Simulation summary

r2SCAN+rVV10 run on B20 NiSi (space group P213), Co substituting for Si, 1 in 16 finished: density of states within about 0.4 eV of the Fermi level = 0.326 states/eV per atom
HISS run on Cu3AsSe4 (space group I-42m), V substituting for Cu (site 2 of 2), 16.7% V finished: density of states within about 0.4 eV of the Fermi level = 0.046 states/eV per atom
DFT (PBEsol) run on BaIrNiCu (space group R3m), Co substituting for Ir, 1 in 8 finished: density of states within about 0.4 eV of the Fermi level = 0.851 states/eV per atom, spin polarisation near the Fermi level = -10.21 %, net spin moment of the cell = 1.794 μB, largest spin moment on one atom = 1.423 μB
DFT (PBEsol) run on Lu5Ge3C (space group #193), neutral C monovacancy, 36-atom supercell finished: density of states within about 0.4 eV of the Fermi level = 0.412 states/eV per atom
DFT (PBEsol) run on Ca2TaPt3Si4 (space group P-4m2) finished: density of states within about 0.4 eV of the Fermi level = 0.405 states/eV per atom
HSE06 hybrid DFT run on hafnium platinum aluminum germanide (Hf3PtAl3Ge2) (space group #157), neutral Ge on the Al site, 27-atom supercell finished: density of states within about 0.4 eV of the Fermi level = 0.424 states/eV per atom
DFT-LDA run on NbMo3S2Se6 (space group Cm) finished: density of states within about 0.4 eV of the Fermi level = 0.307 states/eV per atom
DFT (PBEsol) run on zirconium cobalt platinum silicide (Zr2CoPt3Si4) (space group #115), neutral Zr monovacancy, 40-atom supercell finished: density of states within about 0.4 eV of the Fermi level = 0.355 states/eV per atom, largest spin moment on one atom = 0.000 μB
r2SCAN meta-GGA run on zirconium silicide (Zr2Si) (space group #140), Ti at the Si position, 1/8 substitution finished: density of states within about 0.4 eV of the Fermi level = 0.709 states/eV per atom
rev-vdW-DF2 run on NbMoS2Se2 (space group #6), As at the Se position (site 4 of 4), 1/8 substitution finished: density of states within about 0.4 eV of the Fermi level = 0.419 states/eV per atom
DFT (PBEsol) run on Fr-Tl-In compound FrTl2In (space group #11), neutral In monovacancy, 32-atom supercell finished: density of states within about 0.4 eV of the Fermi level = 0.511 states/eV per atom
DFT (PBEsol) run on Sr-Pt-Ga compound SrPtGa (space group #187) finished: density of states within about 0.4 eV of the Fermi level = 0.615 states/eV per atom